First-principles data

When the chlorine-passivated Si0.5Ge0.5(100)-2×1 surface (one Cl on each dimer atom) is calculated with PBEsol ΔSCF on r2SCAN+rVV10 geometries (remark: one random arrangement of the alloy; a 3p hole stands in for the 3d one), the core-level Ge 3d5/2 binding energy (interior line, about 6 Å deep, from the vacuum level, calibrated to one measured line) is 34.96 eV.
We ran PBEsol ΔSCF on r2SCAN+rVV10 geometries on a surface Ge atom (bonded to 3 Ge, and to O of the adsorbate; 3.2 Å below the adsorbate-free surface's top heavy atom) beside reacted O3 (split into O (on Ge) and O2 (on Ge)) on unpassivated germanium (100) in the p(2×2) tilted-dimer structure (coverage = 0.78/nm2) (remark: a 3p hole stands in for the 3d one; other products may be lower) and found that its core-level Ge 3d5/2 binding energy (from the vacuum level of the adsorbate-free surface, calibrated to one measured line) is 34.36 eV and its core-level Ge 3d5/2 binding-energy shift (relative to the substrate's own line) is 0.54 eV.
When a Ge atom (in Ge2H5; bonded to 2 H and Ge, and to 3 Cu of the surface) of reacted Ge2H6 (split into Ge2H5 (on Cu) and H (on Cu)) on pristine copper (111) substrate (coverage = 1.14/nm2) is calculated with PBEsol ΔSCF on r2SCAN+rVV10 geometries (remark: its lab check passed, but had no case like this; a 3p hole stands in for the 3d one; other products may be lower), the core-level Ge 3d5/2 binding energy (from the Fermi level, calibrated to one measured line) is 29.39 eV.
When a Ge atom (in Cl3Ge; bonded to 3 Cl, and to Ir of the surface) of reacted GeCl4 (split into Cl3Ge (on Ir) and Cl (on Ir)) on pristine iridium (111) substrate (coverage = 0.98/nm2) is calculated with RPBE ΔSCF on r2SCAN+rVV10 geometries (remark: its lab check passed, but had no case like this; a 3p hole stands in for the 3d one; other products may be lower), the core-level Ge 3d5/2 binding energy (from the Fermi level, calibrated to one measured line) is 30.49 eV.
We ran PBEsol ΔSCF on r2SCAN+rVV10 geometries on a Ge atom (in GeH; bonded to H, and to 3 Rh of the surface) of reacted GeH4 (split into GeH (on Rh) and 3 × H (on Rh)) on pristine rhodium (111) substrate (coverage = 1.01/nm2) (remark: its lab check passed, but had no case like this; a 3p hole stands in for the 3d one; other products may be lower) and found that its core-level Ge 3d5/2 binding energy (from the Fermi level, calibrated to one measured line) is 29.02 eV.
We ran r2SCAN ΔSCF on r2SCAN+rVV10 geometries on a surface Ge atom (bonded to 6 O; 1.1 Å below the surface's top heavy atom; one of 6 alike) of bare r-GeO2(110) (rutile phase) (remark: its lab check passed, but had no case like this; a 3p hole stands in for the 3d one) and found that its core-level Ge 3d5/2 binding energy (from the vacuum level, calibrated to one measured line) is 37.80 eV, its core-level Ge 3d5/2 binding-energy shift (relative to the substrate's own line) is -0.73 eV, its initial-state part of the Ge 3d5/2 shift (relative to the substrate's own line) is -0.99 eV and its final-state (screening) part of the Ge 3d5/2 shift (relative to the substrate's own line) is 0.26 eV.
When a Ge atom (bonded to 2 O and N) of gaseous bis(1-dimethylamino-2-methyl-2-propoxo)germanium (Ge(dmamp)2) (isolated molecule) is calculated with HSE06 ΔSCF on r2SCAN+rVV10 geometries (remark: a 3p hole stands in for the 3d one), the core-level Ge 3d5/2 binding energy (from the vacuum level, calibrated to one measured line) is 34.88 eV and the core-level Ge 3d5/2 binding-energy shift (relative to Ge bonded to 4 H in gaseous GeH4) is -1.97 eV.
We ran PBEsol ΔSCF on r2SCAN+rVV10 geometries on a Ge atom (bonded to 4 N) of gaseous tetrakis(dimethylamino)germane (Ge(NMe2)4) (free molecule) (remark: a 3p hole stands in for the 3d one) and found that its core-level Ge 3d5/2 binding energy (from the vacuum level, calibrated to one measured line) is 35.83 eV and its core-level Ge 3d5/2 binding-energy shift (relative to Ge bonded to 4 H in gaseous GeH4) is -1.02 eV.
When a Ge atom (in Cl3Ge; bonded to 3 Cl, and to Si of the surface) of reacted GeCl4 (split into Cl3Ge (on Si) and Cl (on Si)) on Si(100)-(2×1), with one H on each dimer atom (coverage 0.85 per nm²) is calculated with r2SCAN ΔSCF on r2SCAN+rVV10 geometries (remark: its lab check passed, but had no case like this; a 3p hole stands in for the 3d one; other products may be lower), the core-level Ge 3d5/2 binding energy (from the vacuum level of the adsorbate-free surface, calibrated to one measured line) is 36.00 eV.
We ran RPBE ΔSCF on r2SCAN+rVV10 geometries on a Ge atom (in Cl3Ge; bonded to 3 Cl, and to Ni of the surface) of reacted GeCl4 (split into Cl3Ge (on Al and Ni) and Cl (on Al and Ni)) on clean (110)-oriented NiAl surface (coverage = 1.08/nm2) (remark: its lab check passed, but had no case like this; a 3p hole stands in for the 3d one; other products may be lower) and found that its core-level Ge 3d5/2 binding energy (from the Fermi level, calibrated to one measured line) is 30.54 eV.
When a Ge atom (in GeH; bonded to H, and to 3 Ru of the surface) of reacted GeH4 (split into GeH (on Ru) and 3 × H (on Ru)) on pristine ruthenium (0001) substrate (coverage = 0.99/nm2) is calculated with RPBE ΔSCF on r2SCAN+rVV10 geometries (remark: its lab check passed, but had no case like this; a 3p hole stands in for the 3d one; other products may be lower), the core-level Ge 3d5/2 binding energy (from the Fermi level, calibrated to one measured line) is 28.79 eV.
We ran HSE06 ΔSCF on r2SCAN+rVV10 geometries on a Ge atom (bonded to 2 Cl, and to O of the surface) of intact adsorbed GeCl2 on hydroxylated α-Al2O3(0001), with 15.3 bridging OH per nm² (coverage 0.73 per nm²) (remark: its lab check passed, but had no case like this; a 3p hole stands in for the 3d one) and found that its core-level Ge 3d5/2 binding energy (from the vacuum level of the adsorbate-free surface, calibrated to one measured line) is 35.48 eV.